Simulation summary

cubic yttrium oxide, Ni$_{Y}$, Y site in a shell of 6 O, mean radius 2.28 Å, charge states 0 and -1 with net moments of 1 μB and 2 μB respectively by DD-r2SCAN (remark: the carrier changes its orbital on the way; the host also self-traps holes; from an extrapolated curve; such barriers missed their lab check, and real ones can be far lower) → hole capture barrier E$_b$ (classical, CCD, initial charge state q = -1) 0.10 eV